Calculated properties

- cubic Zr₃TiO₈ (P4̄3m, No. 215), +2.4% biaxial strain in (001), no Poisson relaxation: r²SCAN total energy per atom referenced to zero strain 18.97 meV per atom, avg. in-plane stress (+ = tension) 11.36 GPa
- trigonal BeCd₅Te₆ (P3m1, No. 156), +2.4% (112̄0) biaxial strain: PET-MAD-S 1.6 (machine-learned potential) total energy per atom referenced to zero strain 7.756 meV per atom, avg. in-plane stress (+ = tension) 1.527 GPa
- MnCo4In3 (R-3m), +1% biaxial strain in the (0001) plane: r²SCAN (remark: doubtful) total energy per atom referenced to zero strain 2.639 meV per atom, avg. in-plane stress (+ = tension) 2.680 GPa
- stannite Cu₂HgGeS₄ (I4̄2m, No. 121), -1% (100) biaxial strain: PET-OMat-S (machine-learned potential) total energy per atom referenced to zero strain 0.876 meV per atom, avg. in-plane stress (+ = tension) -0.688 GPa
- orthorhombic CdHgS₂ (Pna2₁, No. 33), -1.5% (001) biaxial strain: Stillinger-Weber (force field) total energy per atom referenced to zero strain 4.588 meV per atom, avg. in-plane stress (+ = tension) -1.990 GPa
- Zr2Ta2NbCo (C2/m), +2% uniaxial strain along [001]: PET-OMAD-S (machine-learned potential) total energy per atom referenced to zero strain 2.022 meV per atom, σ (uniaxial, tension positive) 1.778 GPa
- As4Se2S3 (C2/c), -2.4% uniaxial strain along [100]: PET-MAD-S 1.6+D3(BJ) (machine-learned potential) total energy per atom referenced to zero strain 2.354 meV per atom, σ (uniaxial, tension positive) -1.278 GPa
- beta-MoNi₄, +1% (110) biaxial strain: PET-OMAD-S (machine-learned potential) total energy per atom referenced to zero strain 2.280 meV per atom, avg. in-plane stress (+ = tension) 3.238 GPa
- monoclinic C₇H₄Cl₂O (P2₁, No. 4), +1.5% (001) biaxial strain: r2SCAN+D3(BJ) total energy per atom referenced to zero strain 0.269 meV per atom, avg. in-plane stress (+ = tension) 0.250 GPa
- rhombohedral PtZr₃S₆Se₂ (R3̄m, No. 166), uniaxial [0001] strain of +1.6%, laterally clamped: PBEsol total energy per atom referenced to zero strain 1.229 meV per atom, σ (uniaxial, tension positive) 1.182 GPa
- trigonal InSiTe₃ (P3̄1m, No. 162), +0.5% (0001) biaxial strain: r2SCAN+D3(BJ) total energy per atom referenced to zero strain 0.493 meV per atom, avg. in-plane stress (+ = tension) 0.506 GPa
- cubic Mg₆Si₂NF (Fm3̄m, No. 225), -0.8% (111) biaxial strain: LDA total energy per atom referenced to zero strain 1.049 meV per atom, avg. in-plane stress (+ = tension) -1.328 GPa
- tetragonal AlB₄N₅ (I4̄m2, No. 119), -1% (100) biaxial strain: PBEsol total energy per atom referenced to zero strain 3.794 meV per atom, avg. in-plane stress (+ = tension) -9.053 GPa
- monoclinic K₂Cd₂STeSe (Cm, No. 8), +1.5% (001) biaxial strain: r²SCAN total energy per atom referenced to zero strain 1.215 meV per atom, avg. in-plane stress (+ = tension) 0.491 GPa
- Cu2CdO4 (I41/a), +3% biaxial strain in the (001) plane: r²SCAN total energy per atom referenced to zero strain 10.90 meV per atom, avg. in-plane stress (+ = tension) 5.216 GPa
- monoclinic Bi₃SbSeTe₅ (Pm, No. 6), +1% (001) biaxial strain: GFN1-xTB (tight binding) total energy per atom referenced to zero strain 1.101 meV per atom, avg. in-plane stress (+ = tension) 0.601 GPa